Calculated properties

With PBEsol, we obtain for ordered Mg0.5Zn0.5S0.625Se0.375 in No. 160 (-2% biaxial strain parallel to (0001)) a mean electron mass of 0.18 m_e.
Calculations on strontium lead zirconium sulfide (SrPbZr2S6) in No. 25 with PET-MAD-S 1.6 (machine-learned potential) yield an energy of formation of -1.64 eV/atom.